Simulation summary

* CH<sub>3</sub>C(CH<sub>2</sub>)C(CH<sub>2</sub>)CH<sub>2</sub>/Ru(10-15) adsorption system: RPBE//rev-vdW-DF2 (remark: the same calculation in rev-vdW-DF2 missed its lab check) E<sub>f</sub> (vs. CH<sub>4</sub>(g), H<sub>2</sub>(g)) 5.39 eV
* atomic H adsorbed on Si-terminated hexagonal MoSi2(10-11): optB88-vdW//rev-vdW-DF2 (remark: the same calculation in rev-vdW-DF2 missed its lab check) formation energy relative to H<sub>2</sub>(g) -0.43 eV
* NCCN adsorbed on Ir(211): rev-vdW-DF2 (remark: this method missed its lab check) ΔE<sub>form</sub> with NH<sub>3</sub>, CH<sub>4</sub> and H<sub>2</sub> gases as the energy reference 4.59 eV
* Ti(N(CH3)2)3 adsorbed on Si-terminated TiSi(210) (axes b < c < a): RPBE//rev-vdW-DF2 (remark: the same calculation in rev-vdW-DF2 missed its lab check) formation energy referenced to solid Ti and gas-phase CH<sub>4</sub>, NH<sub>3</sub> and H<sub>2</sub> 5.34 eV
* chain-C6 adsorbed on Rh(111), chain-C6: a chain of bare carbon atoms: rev-vdW-DF2 (remark: this method missed its lab check) E<sub>f</sub> (vs. CH<sub>4</sub>(g), H<sub>2</sub>(g)) 10.07 eV
* near-interfacial interstitial H in a stack of nitrided SiO<sub>2</sub> on the polar faces of 4H-SiC, 4.9 Å into the 4H-SiC from interface 1, the Si face, (0001), of 4H-SiC against nitrided SiO2, bonded to 1 C + 1 Si at charge +1, bonded to 4 Si at charge -1, Fermi level at the VBM of 4H-SiC, against H2 molecules: HISS (remark: one site in one model; its depth differs with its charge; not checked against measurements) formation energy (q = -1) 4.63 eV
* MoNBr adsorbed on Mo/N-terminated β-Mo2N(001): optB88-vdW//rev-vdW-DF2 (remark: the same calculation in rev-vdW-DF2 missed its lab check) formation energy referenced to solid Mo and gas-phase HBr, NH<sub>3</sub> and H<sub>2</sub> -1.56 eV
* peroxo defect of charge +2 arising from hole self-trapping in noncrystalline In-Zn oxide (In:Zn molar ratio 2:1), on atoms within a few Å of an O site at the top of the valence band, originally bonded to Zn at 1.89 Å, Zn at 1.90 Å, Zn at 1.94 Å, Zn at 2.02 Å, Fermi level at the conduction band minimum, against the perfect film: HISS (remark: a learned potential made the glass; not checked against measurements, and a related check on crystals missed; one site in one model) defect formation energy, q = +2 3.21 eV
* nitrogen-on-oxygen substitutional defect in InGaZnO<sub>4</sub> (amorphous, 270 K/ps cooling), O site originally coordinated by two Ga (1.90, 2.04 Å) and two In (2.12, 2.30 Å), Fermi level at the CBM, relative to ½N<sub>2</sub> and ½O<sub>2</sub>: HSE06 hybrid DFT (remark: a learned potential made the glass; not checked against measurements, and a related check on crystals missed; one site in one model) defect formation energy, q = +1 5.18 eV, defect formation energy, q = -1 4.02 eV
* interstitial F in amorphous Ga-Zn oxide (Ga:Zn = 1:5), at a site where it rests at charge -1 as a fluoride ion, with F bonded to Zn at 1.98 Å, Zn at 2.14 Å, Zn at 2.49 Å, Fermi level at the conduction band minimum, against ½F2: HSE06 hybrid DFT (remark: a learned potential made the glass; not checked against measurements; one site in one model) defect formation energy, q = -1 -3.61 eV
* CH<sub>3</sub>C adsorbed on the Al/Sc-terminated Al<sub>3</sub>Sc(111) surface: r2SCAN+rVV10//rev-vdW-DF2 (remark: the same calculation in rev-vdW-DF2 missed its lab check) E<sub>f</sub> (vs. CH<sub>4</sub>(g), H<sub>2</sub>(g)) 2.21 eV
* one N atom replacing one O atom in amorphous Ga-Zn oxide (Ga:Zn atomic ratio 5:1), O site originally coordinated by three Ga at 1.83, 1.86 and 1.93 Å, Fermi level at the CBM, relative to ½N<sub>2</sub> and ½O<sub>2</sub>: HSE06 hybrid DFT (remark: a learned potential made the glass; not checked against measurements, and a related check on crystals missed; one site in one model; includes a lasting rearrangement of the glass) defect formation energy, q = -1 2.97 eV